Calculated properties

formula, space group, functional, result
potassium yttrium scandium selenide K2YScSe4, P2/m, hybrid DFT (HSE06), net magnetic moment μ 0.00 μ_B/atom
K2H2C(CO3), P-1, r²SCAN+rVV10, formation energy per atom -1.32 eV atom⁻¹